DFT results

* rhombohedral PtGaAl(01-12) surface (R-3m): r2SCAN specific surface energy 1.13 J m⁻²
* orthorhombic LuHf2ZrN5(131) surface (Cmcm): r2SCAN specific surface energy 1.81 J m⁻²
* TiP (P63/mmc), (10-12) surface: r2SCAN specific surface energy 1.73 J m⁻²
* tetragonal Ta4C5(101) surface (I4/m): r2SCAN specific surface energy 1.85 J m⁻²
* hexagonal TbPdTl(10-11) surface (P-62m): r2SCAN specific surface energy 1.12 J m⁻²
* cubic RhAl (rhodium aluminide) (P213), (100) face: r2SCAN specific surface energy 2.06 J m⁻²
* monoclinic Fe5Pd3(001) surface (C2/m): r2SCAN specific surface energy 1.67 J m⁻²
* cubic Ag3CdO4(321) surface (P-43n): r2SCAN specific surface energy 0.88 J m⁻²